First-principles data

Q: What does MS-PBEl give for Ni3In2Se2 [R-3m]?
A: The DOS within ~0.2 eV of E<sub>F</sub> is 0.510 states/eV per atom.

Task: estimate the r2SCAN+rVV10 result for Y4Pd2ZnGa [R-3m] (on the lattice of Y4Cu2ZnGa).
Answer: DOS within ~0.2 eV of E<sub>F</sub> 0.582 states/eV per atom

Q: What does DFT-PBEsol give for Al<sub>5</sub>IrCo<sub>4</sub> [#123] (remark: doubtful)?
A: The DOS within ~0.2 eV of E<sub>F</sub> is 0.441 states/eV per atom and the largest on-site spin moment is 0.101 μ_B.

Q: What does DFT-r2SCAN give for PtSe2 [Pnnm]?
A: The DOS within ~0.2 eV of E<sub>F</sub> is 0.503 states/eV per atom.

Q: What does DFT-PBEsol give for Ga3As2Sb [P-3m1] (on the lattice of In3As2Sb)?
A: The DOS within ~0.2 eV of E<sub>F</sub> is 0.512 states/eV per atom.

Task: estimate the DFT-r2SCAN result for FeTa<sub>5</sub> [#123].
Answer: DOS within ~0.2 eV of E<sub>F</sub> 0.851 states/eV per atom, spin polarization near E<sub>F</sub> 4.83 %, Hill-averaged shear modulus G<sub>H</sub> 67.61 GPa, VRH Young's modulus 182.4 GPa, c<sub>11</sub> 285.9 GPa and c<sub>12</sub> 160.3 GPa

Q: What does DFT-PBEsol give for GaSc<sub>2</sub>Sb [#63] (-2.4% [001] uniaxial strain)?
A: The DOS within ~0.2 eV of E<sub>F</sub> is 0.535 states/eV per atom, the E(ε) − E(0) is 3.301 meV per atom and the applied uniaxial stress (σ > 0 for tension) is -1.825 GPa.

Q: What does DFT-r2SCAN give for ZnPd<sub>3</sub>Sc<sub>2</sub>Si<sub>4</sub> [#115]?
A: The DOS within ~0.2 eV of E<sub>F</sub> is 0.300 states/eV per atom, the Hill-averaged shear modulus G<sub>H</sub> is 53.92 GPa, the VRH Young's modulus is 143.1 GPa, the c<sub>11</sub> is 189.4 GPa, the c<sub>12</sub> is 95.51 GPa and the c<sub>13</sub> is 112.7 GPa.

Q: What does DFT-HSE06 give for PdTe [Fm-3m]?
A: The DOS within ~0.2 eV of E<sub>F</sub> is 0.486 states/eV per atom, the Fermi-surface average of v<sub>F</sub> is 11.91 10⁵ m/s and the total energy with respect to the P63/mmc structure is 84.16 meV per atom.

Task: estimate the LAK result for PtRu [#51].
Answer: DOS within ~0.2 eV of E<sub>F</sub> 1.510 states/eV per atom and Fermi-surface average of v<sub>F</sub> 3.108 10⁵ m/s

Task: estimate the DFT (LDA) result for ZnCuO<sub>2</sub> [#156].
Answer: DOS within ~0.2 eV of E<sub>F</sub> 0.635 states/eV per atom and Fermi-surface average of v<sub>F</sub> 2.292 10⁵ m/s

Q: What does BEEF-vdW give for PtCo<sub>3</sub>Fe<sub>3</sub>Mn [#25] (+1.6% isotropic strain within the (010) plane)?
A: The DOS within ~0.2 eV of E<sub>F</sub> is 0.820 states/eV per atom, the spin polarization near E<sub>F</sub> is -46.13 %, the largest on-site spin moment is 3.025 μ_B, the E(ε) − E(0) is 6.166 meV per atom and the average in-plane stress (tensile positive) is 4.968 GPa.

Q: What does DFT-HSE06 give for SnAgRhHf [#216]?
A: The DOS within ~0.2 eV of E<sub>F</sub> is 0.140 states/eV per atom, the c<sub>11</sub> is 151.7 GPa, the c<sub>12</sub> is 160.0 GPa and the c<sub>44</sub> is 65.35 GPa.

Task: estimate the DFT (LDA) result for CoFe<sub>2</sub>B<sub>2</sub> [#71] (at 15 GPa).
Answer: DOS within ~0.2 eV of E<sub>F</sub> 0.852 states/eV per atom, spin polarization near E<sub>F</sub> -27.23 % and largest on-site spin moment 1.348 μ_B

Q: What does rev-vdW-DF2 give for AlPt [#166]?
A: The DOS within ~0.2 eV of E<sub>F</sub> is 0.352 states/eV per atom and the Fermi-surface average of v<sub>F</sub> is 8.532 10⁵ m/s.

Task: estimate the vdW-DF2 result for Ni<sub>5</sub>GeSi [#123] (+2% isotropic strain within the (110) plane).
Answer: DOS within ~0.2 eV of E<sub>F</sub> 0.261 states/eV per atom

Task: estimate the DFT-PBEsol result for WV<sub>2</sub>SiGe<sub>5</sub> [#1] (-1.2% [010] uniaxial strain).
Answer: DOS within ~0.2 eV of E<sub>F</sub> 0.500 states/eV per atom, E(ε) − E(0) 1.931 meV per atom and applied uniaxial stress (σ > 0 for tension) -3.542 GPa

Q: What does DFT-PBEsol give for BiSc<sub>5</sub>Te<sub>4</sub> [#71]?
A: The DOS within ~0.2 eV of E<sub>F</sub> is 0.645 states/eV per atom.

Q: What does DFT-HSE06 give for Cd<sub>3</sub>IrTa<sub>4</sub> [#47]?
A: The DOS within ~0.2 eV of E<sub>F</sub> is 0.341 states/eV per atom.

Q: What does TASK give for Y5C [R-3m]?
A: The DOS within ~0.2 eV of E<sub>F</sub> is 1.019 states/eV per atom.

Q: What does DFT-HSE06 give for rock-salt SnSb?
A: The DOS within ~0.2 eV of E<sub>F</sub> is 0.352 states/eV per atom and the Fermi-surface average of v<sub>F</sub> is 15.73 10⁵ m/s.

Q: What does HSE12 give for Ni<sub>2</sub>MgSrSi<sub>2</sub> [#164] (in the unit cell of SrMgPt<sub>2</sub>Si<sub>2</sub>)?
A: The DOS within ~0.2 eV of E<sub>F</sub> is 0.264 states/eV per atom.

Q: What does DFT-HSE06 give for Ni<sub>2</sub>Nb<sub>3</sub> [#194] (under +3.38% shear between [11-20] and [0001])?
A: The DOS within ~0.2 eV of E<sub>F</sub> is 0.738 states/eV per atom, the E(ε) − E(0) is 4.411 meV per atom and the σ<sub>shear</sub> is 2.592 GPa.

Task: estimate the HLE17 result for Bi<sub>2</sub>Pb<sub>7</sub> [#162].
Answer: DOS within ~0.2 eV of E<sub>F</sub> 0.622 states/eV per atom